Computed values

Mn<sub>3</sub>Re<sub>3</sub>Cd<sub>2</sub>Ge<sub>4</sub> (space group Cmmm) | HISS (remark: doubtful: the cell and its end members may not have kept one structure) | alloy formation enthalpy from the P6/mmm parent compounds Mn<sub>3</sub>CdGe<sub>2</sub> and Re<sub>3</sub>CdGe<sub>2</sub>: -52.83 meV/atom